compound & system & theory & remark & initial-state O 1s binding-energy shift (relative to its element's mean in the defect-free film) [eV] & initial-state O 1s binding-energy shift (relative to the same atom without the defect) [eV] \\
\hline
amorphous InGaZnO4 & O atom (bonded to 2 In, 1 Ga and 1 Zn; 2.99 Å from the defect) at an O vacancy (charge 0; the missing O was bonded to 3 In and 1 Zn; nearest metals Zn at 1.6 Å, In at 2.0 Å, In at 2.3 Å, In at 2.5 Å and Zn at 3.0 Å) & r2SCAN & not checked against measurements; a learned potential made the glass; with the core hole its sign may differ & 0.13 & 0.06 \\
non-crystalline In–Ga–Zn oxide with [In]:[Ga]:[Zn] = 1:3:6 & O atom (bonded to 1 Ga and 2 Zn; to 1 In, 1 Ga and 2 Zn without the defect; 2.91 Å from the defect) at interstitial H (charge -1; as H on metal; nearest metals Zn at 1.6 Å, Zn at 1.6 Å, In at 2.7 Å, Zn at 3.1 Å and Zn at 3.2 Å) & r2SCAN & not checked against measurements; a learned potential made the glass; usually not the lowest form at this charge; includes a lasting rearrangement of the glass; without the cell's charged background, about 0.2 eV higher per unit of positive charge; with the core hole its sign may differ & -0.57 & -0.55 \\
non-crystalline In–Ga–Zn oxide with [In]:[Ga]:[Zn] = 3:1:1 & O atom (bonded to 2 In and 1 Zn; 3.71 Å from the defect) at an O vacancy holding one H (charge +1; as H on metal; the missing O was bonded to 2 In and 1 Zn; nearest metals In at 1.9 Å, In at 2.2 Å, Zn at 3.0 Å, Ga at 3.2 Å and In at 3.7 Å) & r2SCAN & not checked against measurements; a learned potential made the glass; includes a lasting rearrangement of the glass; without the cell's charged background, about 0.2 eV higher per unit of positive charge; with the core hole its sign may differ & -0.32 & 0.10 \\
amorphous ternary oxide containing indium and gallium in a mole ratio of 1 to 1 & O atom (bonded to 1 In and 2 Ga; 3.00 Å from the defect) at an O vacancy holding one H (charge +1; as H on metal; the missing O was bonded to 1 In and 2 Ga; nearest metals Ga at 1.8 Å, Ga at 2.2 Å, In at 2.5 Å, Ga at 2.8 Å and In at 3.6 Å) & r2SCAN & not checked against measurements; a learned potential made the glass; without the cell's charged background, about 0.2 eV higher per unit of positive charge; with the core hole its sign may differ & -0.14 & -0.12 \\
amorphous In-Ga-Zn oxide (In:Ga:Zn = 4:2:3) & O atom (of a hydroxyl; neighbours Ga at 1.97 Å (which has 4 O), Zn at 1.97 Å (4 O), In at 2.33 Å (6 O); H at 0.977 Å; 0.98 Å from the defect) at interstitial H (charge -1; as a hydroxyl; nearest metals Ga at 2.4 Å, Zn at 2.5 Å, Ga at 2.8 Å, Ga at 2.9 Å and In at 3.0 Å) & r2SCAN & not checked against measurements; a learned potential made the glass; it may ionize in a larger cell; metals trap two of the electrons, and in HSE06 such forms are almost never as stable as charge +1; includes a lasting rearrangement of the glass; without the cell's charged background, about 0.2 eV higher per unit of positive charge; with the core hole its sign may differ & 0.49 & 0.33 \\
non-crystalline In–Ga–Zn oxide with [In]:[Ga]:[Zn] = 1:2:1 & O atom (bonded to 1 In, 1 Ga and 1 Zn; 2.76 Å from the defect) at an O vacancy (charge 0; the missing O was bonded to 3 In; nearest metals In at 1.8 Å, In at 2.0 Å, In at 2.6 Å, Ga at 3.4 Å and Ga at 4.0 Å) & r2SCAN & not checked against measurements; a learned potential made the glass; includes a lasting rearrangement of the glass; with the core hole its sign may differ & 0.54 & 0.43 \\
amorphous In-Ga-Zn oxide (In:Ga:Zn = 2:2:1) & O atom (bonded to 2 In, 1 Ga and 1 Zn; 3.39 Å from the defect) at interstitial H (charge -1; as H on metal; nearest metals Zn at 1.6 Å, In at 2.1 Å, Ga at 2.7 Å, In at 2.8 Å and In at 3.3 Å) & r2SCAN & not checked against measurements; a learned potential made the glass; usually not the lowest form at this charge; includes a lasting rearrangement of the glass; without the cell's charged background, about 0.2 eV higher per unit of positive charge; with the core hole its sign may differ & -0.21 & -0.15 \\
non-crystalline In–Ga–Zn oxide with [In]:[Ga]:[Zn] = 4:1:1 & O atom (neighbours Ga at 1.96 Å (which has 4 O), Zn at 2.01 Å (4 O), In at 2.05 Å (4 O); 1.81 Å from the defect) at an O vacancy (charge +2; the missing O was bonded to 3 In and 1 Ga; nearest metals Ga at 1.6 Å, In at 2.1 Å, In at 2.5 Å, In at 2.8 Å and In at 3.3 Å) & r2SCAN & not checked against measurements; a learned potential made the glass; without the cell's charged background, about 0.2 eV higher per unit of positive charge; with the core hole its sign may differ & 0.38 & 0.46 \\
non-crystalline In–Ga–Zn oxide with [In]:[Ga]:[Zn] = 3:1:2 & O atom (bonded to 2 In, 1 Ga and 1 Zn; 2.86 Å from the defect) at an O vacancy holding two H (charge 0; as two H on metals; the missing O was bonded to 2 In and 1 Ga; nearest metals In at 1.8 Å, Ga at 2.1 Å, In at 2.4 Å, Ga at 3.1 Å and Zn at 3.4 Å) & r2SCAN & not checked against measurements; a learned potential made the glass; includes a lasting rearrangement of the glass; with the core hole its sign may differ & -0.25 & 0.03 \\
amorphous In-Ga-Zn oxide (In:Ga:Zn = 1:3:2) & O atom (of a hydroxyl; neighbours Zn at 2.04 Å (which has 4 O), In at 2.13 Å (5 O), Zn at 2.36 Å (5 O); H at 0.971 Å; 0.97 Å from the defect) at interstitial H (charge +1; as a hydroxyl; nearest metals Zn at 2.4 Å, Zn at 2.5 Å, In at 2.6 Å, Zn at 2.7 Å and Zn at 3.0 Å) & r2SCAN & not checked against measurements; a learned potential made the glass; without the cell's charged background, about 0.2 eV higher per unit of positive charge; with the core hole its sign may differ & 0.81 & 1.07 \\
amorphous In-Zn oxide (In:Zn = 5:1) & O atom (bonded to 3 In and 1 Zn; 3.49 Å from the defect) at an O vacancy (charge +2; the missing O was bonded to 4 In and 1 Zn; nearest metals Zn at 2.2 Å, In at 2.5 Å, In at 2.6 Å, In at 2.7 Å and In at 2.8 Å) & r2SCAN & not checked against measurements; a learned potential made the glass; without the cell's charged background, about 0.2 eV higher per unit of positive charge; with the core hole its sign may differ & 0.12 & 0.23 \\
non-crystalline In–Ga–Zn oxide with [In]:[Ga]:[Zn] = 10:1:1 & O atom (bonded to 4 In; 3.05 Å from the defect) at interstitial H (charge -1; as a hydroxyl; nearest metals In at 2.4 Å, In at 2.5 Å, In at 2.6 Å, In at 2.9 Å and In at 3.1 Å) & r2SCAN & not checked against measurements; a learned potential made the glass; it may ionize in a larger cell; metals trap two of the electrons, and in HSE06 such forms are almost never as stable as charge +1; without the cell's charged background, about 0.2 eV higher per unit of positive charge; with the core hole its sign may differ & 0.40 & 0.01 \\
amorphous form of In2O3 & O atom (bonded to 3 In; 3.25 Å from the defect) at an O vacancy (charge +2; the missing O was bonded to 3 In; nearest metals In at 2.1 Å, In at 2.1 Å, In at 2.3 Å, In at 3.5 Å and In at 3.6 Å) & r2SCAN & not checked against measurements; a learned potential made the glass; includes a lasting rearrangement of the glass; without the cell's charged background, about 0.2 eV higher per unit of positive charge; with the core hole its sign may differ & -0.63 & -0.03 \\
non-crystalline In–Ga–Zn oxide with [In]:[Ga]:[Zn] = 1:1:4 & O atom (bonded to 2 In and 1 Zn; to 2 In and 2 Zn without the defect; 3.54 Å from the defect) at interstitial H (charge -1; as a hydroxyl; nearest metals Ga at 2.5 Å, Zn at 2.7 Å, In at 2.8 Å, Ga at 3.4 Å and Zn at 3.6 Å) & r2SCAN & not checked against measurements; a learned potential made the glass; metals trap two of the electrons, and in HSE06 such forms are almost never as stable as charge +1; includes a lasting rearrangement of the glass; without the cell's charged background, about 0.2 eV higher per unit of positive charge; with the core hole its sign may differ & -1.10 & -1.02 \\
amorphous ternary oxide containing indium and gallium in a mole ratio of 1 to 5 & O atom (bonded to 3 Ga; 3.63 Å from the defect) at interstitial H (charge +1; as a hydroxyl; nearest metals Ga at 2.5 Å, Ga at 2.5 Å, Ga at 2.7 Å, Ga at 2.8 Å and Ga at 3.1 Å) & r2SCAN & not checked against measurements; a learned potential made the glass; without the cell's charged background, about 0.2 eV higher per unit of positive charge; with the core hole its sign may differ & 0.29 & 0.08 \\
amorphous ternary oxide containing indium and zinc in a mole ratio of 1 to 3 & O atom (bonded to 2 In and 2 Zn; 3.35 Å from the defect) (the higher in shift of 2 such) at interstitial H (charge -1; as a hydroxyl; nearest metals Zn at 2.3 Å, Zn at 2.4 Å, In at 2.7 Å, Zn at 2.7 Å and Zn at 2.8 Å) & r2SCAN & not checked against measurements; a learned potential made the glass; it may ionize in a larger cell; metals trap two of the electrons, and in HSE06 such forms are almost never as stable as charge +1; without the cell's charged background, about 0.2 eV higher per unit of positive charge; with the core hole its sign may differ & -0.22 & -0.03 \\
amorphous ternary oxide containing indium and zinc in a mole ratio of 2 to 1 & O atom (bonded to 3 In; 3.06 Å from the defect) at an O vacancy (charge +2; the missing O was bonded to 3 In; nearest metals In at 2.2 Å, In at 2.2 Å, In at 2.8 Å, In at 3.3 Å and In at 3.6 Å) & r2SCAN & not checked against measurements; a learned potential made the glass; includes a lasting rearrangement of the glass; without the cell's charged background, about 0.2 eV higher per unit of positive charge; with the core hole its sign may differ & -0.14 & 0.02 \\
non-crystalline In–Ga–Zn oxide with [In]:[Ga]:[Zn] = 5:1:3 & O atom (bonded to 4 In; 2.94 Å from the defect) at an O vacancy holding two H (charge 0; as two H on metals; the missing O was bonded to 2 In and 1 Zn; nearest metals In at 2.1 Å, In at 2.1 Å, Zn at 2.2 Å, In at 3.2 Å and Zn at 3.2 Å) & r2SCAN & not checked against measurements; a learned potential made the glass; with the core hole its sign may differ & 0.46 & -0.06 \\
amorphous ternary oxide containing indium and zinc in a mole ratio of 1 to 2 & O atom (bonded to 4 Zn; 2.69 Å from the defect) at interstitial H (charge -1; as H on metal; nearest metals Zn at 1.6 Å, In at 1.9 Å, Zn at 2.7 Å, Zn at 2.8 Å and Zn at 2.8 Å) & r2SCAN & not checked against measurements; a learned potential made the glass; the structure isn't a minimum in HSE06; usually not the lowest form at this charge; without the cell's charged background, about 0.2 eV higher per unit of positive charge; with the core hole its sign may differ & 0.34 & 0.23 \\